Within HSE, the (110) surface of ZrAuZn2 (Fm-3m) (6.7 Å film) is found to have a computed band gap of 0.0 eV.
Within HSE, a P dopant on a Te site (site 7 of 8) in triclinic Hg10SSeTe8 (P1) (site fraction 1/16) (remark: doubtful: it includes the strain energy of another functional's geometry) is found to have a substitution energy of 1.3 eV.
Within rSCAN, a neutral vacant La site in orthorhombic LaSeCl (Pnma) (relative to the pure elements, supercell of 24 atoms) (remark: doubtful: it includes the strain energy of another functional's geometry) is found to have an energy of formation of 9.0 eV.
A (100) slab of Cu2AgMg (approximately 10 Å in thickness, {110}-oriented in the parent tetragonal frame, indium in place of the outermost silver) was studied in r²SCAN, where its work function φ equals 3.9 eV.
Within r²SCAN, a rhombohedral Co3Fe2(0001) slab (R-3m) (film thickness 4.0 Å) is found to have a density of states within about 0.2 eV of the Fermi energy of 0.681 states/eV per atom, a spin polarization near EF of -62.63 %, a maximum spin magnetic moment on a single atom of 3.021 μB and an orbital moment m_orb of the most strongly magnetic element of 0.051 μB.
Within HSE, a neutral Nb interstitial in rhombohedral Nb4Ba5LiO15 (R-3m) (relative to the pure elements, supercell of 25 atoms) (remark: doubtful: it includes the strain energy of another functional's geometry) is found to have an energy of formation of 4.2 eV.
The (110) surface of Cs2RbScF6 (Fm-3m) (6.6 Å film) was studied in HISS+SOC, where its CBM depth below vacuum equals 1.2 eV.
Neutral Fe on the Si site in tetragonal Fe3Si (P4/mmm) (simulation box of 32 atoms) was studied in DFT-LDA, where its density of states within about 0.4 eV of the Fermi energy equals 0.899 states/eV per atom, its spin polarization near EF equals 16.67 %, its M_tot per cell equals 33.66 μB and its maximum spin magnetic moment on a single atom equals 2.449 μB.